Simulation summary

With mBEEF, we obtain for Ni5Co2Fe in P2/m, monoclinic (remark: doubtful: it includes the strain energy of another functional's geometry) a mixing energy relative to Co3Ni5 and Fe3Ni5 in the P2/m structure of -7.347 meV/atom.